Compound; System; Method; Remark; Mean H-O ICOHP for added H bonded to 1 O [eV]; Mean hydrogen–oxygen bond order (ICOBI) for added hydrogen bound to 1 O
HF-adsorbed anatase TiO₂(101) (2.6 HF/nm², initially bare); A = 1.16 nm² per surface cell; r2SCAN+rVV10; from a provisional projection; -9.32; 0.78
OH-terminated a-SiO₂ with 0.7 HF/nm² adsorbed (rearranged structure); A = 1.45 nm² per surface cell; r2SCAN+rVV10; "a rebuilt layer, which a real surface needn't reach; from a provisional projection; one patch of a glass that a learned potential made"; -9.27; 0.76
initially bare monoclinic HfO2(-111), after adsorbing 1.5 HF per nm²; 1.31 nm² cell; r2SCAN+rVV10; from a provisional projection; -9.29; 0.78
rearranged, otherwise clean β-Ga₂O₃(010) slab with HBr adsorbed at an areal density of 2.9 nm⁻²; A = 1.37 nm² per surface cell; r2SCAN+rVV10; from a provisional projection; -9.17; 0.79
hydroxylated α-Al₂O₃(0001) at 15.3 bridging OH per 100 Å² after adsorbing 4.4 HF per 100 Å²; A = 1.37 nm² per surface cell; r2SCAN+rVV10; "a rebuilt layer, which a real surface needn't reach; from a provisional projection"; -9.24; 0.78
hydroxylated wurtzite ZnO(0001), with 5.6 bridging OH per nm², after adsorbing 5.5 HF per nm²; 1.08 nm² cell; r2SCAN+rVV10; "a rebuilt layer, which a real surface needn't reach; from a provisional projection; the polar slab has an unscreened field"; -9.04; 0.71
H-covered bixbyite In₂O₃(111) (4.5 H/nm², initially bare); A = 1.78 nm² per surface cell; r2SCAN+rVV10; "a rebuilt layer, which a real surface needn't reach; electrons probably enter the slab's conduction band, so it's sensitive to the cell and method; from a provisional projection"; -9.28; 0.81
HCl-dosed hydroxylated m-ZrO₂(1̄11), 4.5 bridging OH/nm² before dosing and 6.0 HCl/nm² adsorbed; A = 1.33 nm² per surface cell; r2SCAN+rVV10; "a rebuilt layer, which a real surface needn't reach; from a provisional projection"; -8.99; 0.73
H/a-InGaZnO₄ (12.0 atoms nm⁻² adsorbed on the clean surface); A = 1.16 nm² per surface cell; r2SCAN+rVV10; "a rebuilt layer, which a real surface needn't reach; from a provisional projection; one patch of a glass that a learned potential made"; -9.24; 0.76
AlN(10-10), with one OH on each top Al and one H on each top N, after adsorbing 1.1 HCl per nm²; A = 0.93 nm² per surface cell; r2SCAN+rVV10; "from a provisional projection; the starting surface has a lower form"; -9.24; 0.74
initially bare rutile SnO2(110), after adsorbing 2.3 HCl per nm²; 1.29 nm² cell; r2SCAN+rVV10; "from a provisional projection; sensitive to the slab's thickness"; -9.04; 0.75